Computed values

a single Ir adatom on Ag(100)
functional: r2SCAN+rVV10
remark: functionals disagree on its spin
distance to the nearest Ag atom (at its lowest site): 2.61 Å
height above the clean surface's outermost atom (at its lowest site): 1.45 Å
Bader charge (at its lowest site): -0.35 e
magnitude of its Hirshfeld spin moment (at its lowest site): 1.07 μB